Compound & Space group & Case & Theory & Remark & Enthalpy of formation [eV per atom] \\
\hline
α-tin(II) oxide & - & 2D sheet, 1L & SevenNet-l3i5 (machine-learned potential) & doubtful: it includes the strain energy of another functional's geometry & -1.26 \\
Zr2TiMoSi8 & P2 & - & GGA-PBE & - & -0.51 \\
AlInGa4P4As2 & Cm & - & GGA-PBEsol & - & -0.36 \\
InGaSeTe & R3m & sheet, 1 layer & r²SCAN+D3(BJ) & doubtful: it includes the strain energy of another functional's geometry & -0.42 \\